First-principles data

PET-MAD-S 1.6 (machine-learned potential) gives WMoN2 [Pmma] (remark: doubtful: the cells may differ in a second way, such as a distortion that only some of them made, so their differences needn't come from the stated change) an average volume per atom of 10.0 A^3/atom.